Simulation summary

Rb2Li2GeO4 [C2/m] | DFT-LDA | average electron effective mass 0.38 m0
MgZnCd2STe3 [Pm] | DFT (PBEsol) | average electron effective mass 0.10 m0
Ag2GaBSeS3 [P1] | r2SCAN+D3(BJ) | average electron effective mass 0.21 m0
RbNaLi₂S₂ [P4mm] | r2SCAN meta-GGA | average electron effective mass 0.40 m0
SrK2SiS3Se [P1] | DFT (PBEsol) | average electron effective mass 0.32 m0
CdAsO₂Cl [P2₁/m] | r2SCAN meta-GGA | average electron effective mass 0.77 m0
ZnHfO3 [R-3] | SCAN+rVV10 (remark: doubtful: the cell isn't fully relaxed) | average electron effective mass 0.40 m0
Cu₂SiSe₃ [Cmc2₁] | r2SCAN meta-GGA | average electron effective mass 0.13 m0
strontium pyrophosphate (Sr₂P₂O₇) [C2/m] | r2SCAN+D4 | average electron effective mass 0.51 m0
Ca₂AlAsO₆ [Fm3̄m] | AM05 | average electron effective mass 0.34 m0
SrAu2SiSSe3 [P1] | DFT (PBEsol) | average electron effective mass 0.26 m0
Al₅N₂P₃ [R3m] | HSE03 | average electron effective mass 0.20 m0